Within ωB97M-V//r²SCAN+rVV10, the reaction O-Ni(dmamp)* + H2O → O-Ni(OH)* + Hdmamp (co-reactant's ligand exchange; following O-H* + Ni(dmamp)2 → O-Ni(dmamp)* + Hdmamp; the grafted Ni is bonded to one O and one OH of the surface; dmamp = 1-dimethylamino-2-methyl-2-propoxo) on SiO2(101) surface (α-cristobalite) bearing 4.9 OH/nm² as single silanols (1.63 nm² surface cell) (remark: r2SCAN+rVV10 missed its lab check on barriers; a lower path may exist; a spin crossing wasn't calculated; the reference surface isn't in its lowest form; the reference surface relaxed to a lower form) is found to have an activation energy with respect to the adsorbed reactant of 0.52 eV, an E_b,rev referenced to the adsorbed products of 0.30 eV and an overall reaction barrier, maximum energy rise from any state to a subsequent state, including product desorption of 1.68 eV.